Simulation summary

Crystal & Space group & Case & Functional & Remark & Result \\
\hline
oxidative addition W(CO)5(g) + Si2H6(g) → W(SiH3)2(CO)5(g) & - & - & PW6B95-D3(BJ)//ωB97X-D3(BJ) (ωB97X-V for some structures) & the same calculation in ωB97M-V missed its lab check on activation energies & 298 K activation enthalpy for the singlet channel measured from the separated-reactant asymptote -27.9 kJ/mol \\
cleavage of hydrogen from surface-bound CH2NH2, with CHNH2 and H both staying adsorbed, on Al3Ta(110) terminated by aluminum & - & - & optB88-vdW//rev-vdW-DF2 & not checked against measurements & ΔE_rxn (species adsorbed separately) 1.07 eV \\
gaseous Ga(allyl)2⁻ & - & singlet, anion of: bis(allyl)gallium & ωB97X-D3(BJ) & - & Ga partial atomic charge (Hirshfeld) -0.06 e; Hirshfeld charge on each allyl ligand -0.47 e \\
acid dissociation C6H10N3O2⁺ ⇌ C6H9N3O2 + H⁺ in water & - & ligand, in any protonation state: L-histidinate & LC-ωPBE-D3(BJ)/SMD//B3LYP-D4 with no outer waters and a literature proton hydration energy & the same calculation in ωB97M-V/SMD missed its lab check; the method's mean absolute error on like measurements is 3.8 log units & acid dissociation exponent at 25 °C 7.6 \\
Ir1 Si1 & Pnma & native Ir interstitial & RPBE & the same calculation in r2SCAN missed its lab check on diffusion in compounds; the perfect crystal would probably distort at 0 K; the crystal distorts easily, so it may depend on the cell; may not be converged with the cell's size & Qb (formation plus migration), stoichiometric composition at 300 °C 3.50 eV \\
polar orthorhombic HfO2 (space group Pca2₁) & - & (001) film at +3% biaxial strain & r²SCAN & not checked against measurements & a-axis lattice constant 5.404 angstrom; lattice parameter b 5.181 angstrom; c-axis lattice parameter 4.986 angstrom \\
As1 In1 & F-43m & 1/2[1-10](111) slip, in the shuffle set, under 3% compressive strain along the plane's normal, counting the work against that constant stress & LDA on r²SCAN geometries & not checked against measurements & unstable stacking energy, atoms relaxed only perpendicular to the fault plane 754 mJ/m² \\
SiPh(OMe)3 adsorbed on amorphous Si2N2O with 1.7 NH2, 3.4 OH and 3.4 NH per nm² & - & coverage 0.85 per nm², intact & HSE06-D3//r²SCAN+rVV10 & not checked against measurements; one small patch, and a learned potential made the glass; the surface is metastable, as it has a lower form & E_ads (negative for stable adsorption) -1.12 eV \\
bare W(110) & - & tetrakis(dimethylamido)molybdenum adsorbed on a full inhibitor layer of bis(dimethylamino)dimethylsilane (bound by SiMe2(NMe2)2 → SiC4H12N* + C2H6N*; 1.3 per nm²), 1.48 nm² cell & transition-state theory on optB88-vdW//r²SCAN+rVV10 & not checked against measurements; with estimated vibrations & base-10 logarithm of the rate constant for desorption of the intact molecule in s⁻¹ at 150 °C 10.0; base-10 logarithm of the rate constant for desorption of the intact molecule in s⁻¹ at 250 °C 11.6; base-10 logarithm of the rate constant for desorption of the intact molecule in s⁻¹ at 350 °C 12.7 \\
Σ77 (645)[11-2] symmetric tilt grain boundary in CsCl-type NiAl & - & - & GGA-PBEsol & not checked against measurements; a lower structure may exist; the cut leaves faces that lie above the crystal's plain ones; may depend on the cell's size & work of separation (W_sep) 3.72 J/m2 \\
diamond cubic Si & Fd-3m & interstitial Sc, charge 0, spin 3/2, about Td symmetry, nucleus: Si with 4 Si at 2.34 to 2.35 Å, 4.54 Å from the atom with the most spin, mean of 12 alike & PBEsol on HSE06 geometries & the ground state is unsure; sensitive to the k-mesh; the isotropic part lacks core polarization & isotropic HFCC of ²⁹Si -9.22 MHz; axial component b of the ²⁹Si hyperfine tensor (A∥ = a + 2b) -0.06 MHz \\
isolated neutral Mn–Tl atom pair & - & lowest electronic state found, classical scattering by the repulsive part of the potential, by centre-of-mass energy & scalar-relativistic ωB97M-V & not checked against measurements & transport cross-section σtr at E = 100 eV 4.84 Å²; transport cross-section σtr at E = 300 eV 2.96 Å²; transport cross-section σtr at E = 1000 eV 1.63 Å²; transport cross-section σtr at E = 3000 eV 0.898 Å² \\
gaseous YBr & - & name: yttrium monobromide & r²SCAN-D4//ωB97X-D3(BJ) & not checked against measurements & vertical ionization potential 6.15 eV; adiabatic ionization energy 6.13 eV; vertical first electron affinity 1.00 eV; adiabatic EA 1.11 eV; vertical electron detachment energy of the anion 1.21 eV \\
OH-terminated a-WO3 (4.1 OH/nm²) as a model for tungsten native oxide & - & tricarbonyl(trimethylenemethane)ruthenium adsorbed on a full inhibitor layer of butylphosphonic acid (bound by BuPO3H2 + OH* → PC4H10O3* + H2O; 1.4 per nm²), less one molecule per cell,, 1.46 nm² cell & r²SCAN+rVV10 & one patch of a glass that a learned potential made & minimum interatomic distance between H of the adsorbed molecule and W of the substrate surface 3.02 angstrom; Ru height of the precursor above the pristine layer's top heavy atom -0.3 angstrom; net Bader charge on the adsorbed molecule 0.01 e \\
CCHCHCC(a) → CHCC(a) + CHC(a) on the molybdenum (111) surface & - & - & harmonic transition-state theory on optB88-vdW//rev-vdW-DF2 & the same calculation in rev-vdW-DF2 missed its lab check on barriers; a much lower path may exist & log10 kf(200 °C) in s⁻¹ 0.9; log10 kf(300 °C) in s⁻¹ 3.1; log10 kf(400 °C) in s⁻¹ 4.7; 300 °C reverse rate constant per site at unit coverages, log10(k/s⁻¹) -0.9 \\
amorphous hydrogenated silicon carbonitride (a-SiCN:H) containing 39 at.% hydrogen (Si36N22C28H54 model) & - & reaction Si-CH3 + HBr → Si-Br + CH4 of one molecule with one Si-CH3 bond, at one 1.86 Å bond picked as typical, with the attacked Si bonded to 2 N and 2 C, and the leaving C to 3 H and 1 Si at angles of 110°, 110° and 113° to the bond & r²SCAN+rVV10 & barely checked against measurements; the glass is a bond-switching model; probably about 0.2 eV too low, to judge by coupled cluster on molecules; the highest of 2 saddles & reaction barrier measured from the free molecule and the empty glass 0.96 eV; reaction barrier measured from the molecule's most stable state beside the bond 1.11 eV \\